DFT results

monoclinic Rb₂GeSe₃ in C2/m, I at the Se position (I_{Se}) (site 1 of 3), 5.56% I doping by GGA-PBEsol → a 14.09 angstrom, b lattice parameter 7.078 angstrom, cell parameter along the c axis 10.06 angstrom, average distance from the dopant site to its nearest neighbor 2.963 angstrom, volumetric strain based on volume per atom 2.286 %
Y5Si3 in P63/mcm, In substituting for Si, 1 in 12 by GGA-PBEsol → a 8.408 angstrom, cell parameter along the c axis 6.315 angstrom, mean dopant-site bond length (CN = 11) 3.225 angstrom, volumetric strain based on volume per atom 1.467 %
rhombohedral MgCdZn₃O₅ in R3m, Ga at the Cd position (Ga_{Cd}), 1-in-4 replacement by GGA-PBE → a 3.323 angstrom, cell parameter along the c axis 40.84 angstrom, mean dopant-site bond length (CN = 4) 1.902 angstrom, volumetric strain based on volume per atom -1.182 %
rhombohedral InGaZnO₄ in R3m by GGA-PBEsol → a 3.318 angstrom, cell parameter along the c axis 25.80 angstrom, D_calc 6.360 g/cc, nearest-neighbor distance averaged over all atoms 1.985 angstrom, average distance from Ga to its 5 nearest neighbors 1.935 angstrom; vs measured: InGaZnO4 (R-3m): density 6.1 g/cm³ (single crystal, epitaxial film, X-ray reflectivity)